Computed values

| crystal | case | functional | remark | one third of the trace of the isotropic elastic dipole tensor, Tr(P)/3, in the +1 charge state with the Fermi energy at the valence-band edge (positive if the defect expands the lattice) [eV] |
|---|---|---|---|---|
| zinc blende GaP | technetium incorporated on the gallium sublattice, lowest-energy configuration for each charge state | r2SCAN meta-GGA | not checked against measurements | 0.1 |